Simulation summary

a 5-atom Rh cluster on α-cristobalite SiO2(101) with 2.4 OSiMe3 and 2.4 OH per nm², lowest form found, unreacted with the surface by r2SCAN+rVV10 (remark: this method missed its lab check; may include a change of the surface itself; an atom lies within the surface; rests on an intact structure that is metastable against reacting with the surface) → E_form per atom (vs. bulk metal) 2.69 eV, binding energy per atom relative to free atoms (positive = bound) 3.09 eV, fragmentation energy, N → 3 + 2 atoms, both fragments adsorbed 3.22 eV
cluster of 3 Mo atoms on the 2×1-reconstructed Si(100) surface with one F adsorbed on each dimer atom, lowest form found, including any reaction with the surface by DFT-PBEsol (remark: the same calculation in r2SCAN+rVV10 missed its lab check; an atom lies within the surface; it reacts with the surface, and a lower structure may well be missing) → E_form per atom (vs. bulk metal) 2.10 eV, binding energy per atom relative to free atoms (positive = bound) 5.02 eV
supported cluster of 2 aluminum atoms on bare β-Si3N4(0001), lowest form found, unreacted with the surface by r2SCAN+rVV10 (remark: this method missed its lab check; the surface is metastable, as it has a lower form) → E_form per atom (vs. bulk metal) -0.66 eV, binding energy per atom relative to free atoms (positive = bound) 4.40 eV
Ni_4 cluster on the bare TiN(111) surface with Ti as the outermost layer, lowest form found, unreacted with the surface by r2SCAN+rVV10 (remark: this method missed its lab check; the slab's magnetism may be an artefact) → E_form per atom (vs. bulk metal) 0.10 eV, binding energy per atom relative to free atoms (positive = bound) 4.75 eV, fragmentation energy, N → 2 + 2 atoms, both fragments adsorbed 0.55 eV
a 3-atom Co cluster on bare θ-TaN(0001), ending in Ta, lowest form found, unreacted with the surface by r2SCAN+rVV10 (remark: this method missed its lab check; the program warned about an electronic state; the slab's magnetism may be an artefact; its magnetic state differs between methods; the reference is hcp Co, though this method puts fcc lower) → E_form per atom (vs. bulk metal) 0.13 eV
cluster of 4 Ta atoms on freestanding single-layer MoS2 with one S vacancy per 16 top-layer S sites, lowest form found, unreacted with the surface by r2SCAN+rVV10 (remark: this method missed its lab check; rests on an intact structure that is metastable against reacting with the surface; the flat form isn't level) → E_form per atom (vs. bulk metal) 2.33 eV, binding energy per atom relative to free atoms (positive = bound) 5.98 eV